formula & space group & method & result \\
\hline
Tl3Tb2DyTe6 & No. 12 & r2SCAN+rVV10 & effective electron mass in the a direction 0.39 m₀; m_e* along b 0.39 m₀; conduction-band effective mass normal to the (001) plane 5.1 m₀ \\
Na2NiRh2S6 & No. 12 & DFT-r2SCAN & conduction-band effective mass along the [101] axis 0.85 m₀; m_e* along b 1.5 m₀; electron mass 8° off the [10−1] direction 1.7 m₀ \\
RbBaAlF6 & No. 163 & DFT-r2SCAN & effective mass of electrons in the (001) plane 0.67 m₀; c-axis electron effective mass 0.46 m₀ \\
Cs3PbCd2F9 & No. 164 & DFT-r2SCAN & effective mass of electrons in the (001) plane 0.53 m₀; c-axis electron effective mass 0.70 m₀ \\
Na8Sb2Se & No. 71 & r2SCAN+rVV10 & m_e* along b 0.13 m₀; c-axis electron effective mass 0.16 m₀; effective electron mass in the a direction 0.17 m₀ \\
AgCuFeO4 & No. 12 & r2SCAN+U & m_e* along b 1.7 m₀; c-axis electron effective mass 3.0 m₀; effective electron mass along a* 18 m₀ \\
Cs3K(SeO3)2 & P-3m1 & DFT-r2SCAN & effective mass of electrons in the (001) plane 2.8 m₀; c-axis electron effective mass 2.3 m₀ \\
Pb4As2S6ICl & Pmn21 & r2SCAN+rVV10 & effective electron mass in the a direction 0.51 m₀; c-axis electron effective mass 1.5 m₀; m_e* along b 2.2 m₀ \\
Mg3B7O13F & No. 161 & DFT-r2SCAN & effective mass of electrons in the (001) plane 0.76 m₀; c-axis electron effective mass 0.77 m₀ \\
Fe2CrO5 & No. 63 & r2SCAN+U & effective electron mass in the a direction 9.1 m₀; c-axis electron effective mass 19 m₀; m_e* along b 33 m₀ \\
K2Cu(SeO3)2 & No. 12 & DFT-r2SCAN & m_e* along b 3.4 m₀ \\
Ca5Sb2Te2 & No. 64 & r2SCAN+rVV10 & c-axis electron effective mass 0.68 m₀; m_e* along b 0.81 m₀; effective electron mass in the a direction 14 m₀ \\
Ba2ZnAsP & Pmmn & r2SCAN+rVV10 & effective electron mass in the a direction 0.26 m₀; c-axis electron effective mass 0.68 m₀; m_e* along b 0.69 m₀ \\
Ca2TaVO6 & No. 2 & r2SCAN+U & electron mass 13° off the [1−10] direction 0.64 m₀; electron mass 13° off the [110] direction 0.69 m₀ \\
NiTh(PO4)2 & No. 164 & r2SCAN+U & effective mass of electrons in the (001) plane 14 m₀ \\
NaMoO3(IO3) & P21 & DFT-r2SCAN & m_e* along b 0.60 m₀; effective electron mass in the a direction 0.65 m₀ \\
BaMg5Bi4 & P-3m1 & r2SCAN+rVV10 & effective mass of electrons in the (001) plane 0.25 m₀; c-axis electron effective mass 0.63 m₀ \\
Cs3Ho3NpS8 & No. 166 & r2SCAN+rVV10 & effective mass of electrons in the (001) plane 2.4 m₀ \\
NaNbAs2O7 & No. 1 & DFT-r2SCAN & electron mass 12° off the [110] direction 2.3 m₀; electron mass 10° off the [1−10] direction 5.8 m₀; m_e* at 5° from the ab-plane normal 15 m₀ \\
Rb4PoSe & P4/mmm & r2SCAN+rVV10 & effective mass of electrons in the (001) plane 0.31 m₀; c-axis electron effective mass 0.29 m₀ \\
Cs2NaIrH6 & No. 164 & DFT-r2SCAN & effective mass of electrons in the (001) plane 0.48 m₀; c-axis electron effective mass 0.47 m₀ \\
NiAl2Br8 & No. 15 & r2SCAN+U+rVV10 & m_e* along b 10 m₀ \\
CuPO3 & No. 12 & DFT-r2SCAN & electron mass 4° off the [10−1] direction 0.50 m₀; conduction-band effective mass along the [101] axis 1.0 m₀; m_e* along b 1.1 m₀ \\
LiTl2PS4 & No. 70 & r2SCAN+rVV10 & effective electron mass in the a direction 0.58 m₀; m_e* along b 0.65 m₀; c-axis electron effective mass 2.7 m₀ \\